Simulation summary

Compound & Space group & System & Functional & Result \\
\hline
intermetallic FePt$_4$Zn & No. 123 & - & r2SCAN & N(E) within ~0.2 eV of E$_F$ 0.506 states/eV per atom; spin polarization near E$_F$ -31.38 %; maximum atom-resolved spin moment 3.264 μB \\
intermetallic Mn$_2$CoPt$_2$Pd$_3$ & No. 38 & at 5 GPa & PBEsol & total magnetic moment per atom 1.28 μB per atom \\